1. SnSe2(0001)/LaNbO4(110) heterojunction, coincidence cell 3: r²SCAN+rVV10 with HSE06 band edges VBO (SnSe2 relative to LaNbO4) -0.0747 eV, CBO (SnSe2 relative to LaNbO4) -4.07 eV
2. Cd(0001) on top of monoclinic HfZrO4(102) [ferroelectric hafnia (210)]: r²SCAN+rVV10 (remark: this method failed a lab check: work of separation) ideal work of separation (W_sep) 0.716 J m⁻²
3. CdSe–Cd0.5625Mg0.4375S0.5Se0.5 heterointerface (substrate: Zn0.125Cd0.875Se(001)): HSE06 + SOC CBO (Cd0.5625Mg0.4375S0.5Se0.5 relative to CdSe) 0.559 eV, VBO (CdSe relative to Cd0.5625Mg0.4375S0.5Se0.5) 0.489 eV, calculated energy gap of CdSe 1.37 eV, calculated energy gap of Cd0.5625Mg0.4375S0.5Se0.5 2.42 eV
4. Cu(001) on MgO(110) (rock salt structure): r²SCAN+rVV10 film–substrate separation 2.16 Å
5. amorphous AlN0.27O1.09/4H-SiC gate stack: dielectric-dependent PBE0 (remark: a learned potential made the glass) calculated insulator bandgap Eg 5.93 eV
6. Nb12Sn3Sb (#47): r²SCAN adhesion energy per unit area on MgO(001) from r2SCAN DFT 0.52 J m⁻², r2SCAN ratio of work of adhesion on MgO(001) to work of cohesion 0.12
7. Pt3Ag/amorphous Al2O3 gate stack: r²SCAN with HSE06 band edges (remark: a learned potential made the glass; doubtful) Schottky barrier height for holes 3.54 eV
8. bilayer with PtSe2 on top of WSSe: r²SCAN+rVV10 with HSE06 band edges (remark: this method failed a lab check: barrier for holes) VBO (WSSe relative to PtSe2) 0.558 eV
9. BiGeTe3 (#162): r²SCAN+D4 density 6.40 g/cm³, ΔE vs. competing phases -33 meV atom⁻¹
10. bilayer with GaGeTe on top of W0.75Mo0.25S2: r²SCAN+rVV10 with HSE06 band edges CBO (GaGeTe relative to W0.75Mo0.25S2) 0.167 eV
11. Tm(10-10) on top of PrOI(001): r²SCAN+rVV10 closest atomic contact across the interface 3.02 Å, interface dipole Δ 0.428 eV
12. BaSb2O6(11-20)/LuPO4(110) heterojunction: r²SCAN+rVV10 with HSE06 band edges VBO (BaSb2O6 relative to LuPO4) -0.963 eV, CBO (BaSb2O6 relative to LuPO4) -4.39 eV